When a complex of interstitial fluorine and fluorine replacing oxygen (F_i–F_O) in baddeleyite-type hafnium oxide (charge +1, spin 1/2, on the O site with 3 Hf at a mean 2.08 Å, about C1 symmetry, nucleus: Hf with 7 O at 2.06 to 2.20 Å, 2.16 Å from the atom with the most spin) is calculated with PBEsol on HSE06 geometries (remark: a lower, rearranged state exists), the net spin on the atom (in its Voronoi cell) is -0.011 electrons.